Computed values

C18H14ClN3 (P-1, #2) by r²SCAN+rVV10 -> convex hull distance ΔE_hull 230 meV per atom, atomization energy per atom 5.20 eV atom⁻¹, density ρ 1.39 g/cm^3
Ba4Br10Sr (I4/m, #87) by r²SCAN+rVV10 -> convex hull distance ΔE_hull 28 meV per atom, atomization energy per atom 4.22 eV atom⁻¹, density ρ 4.34 g/cm^3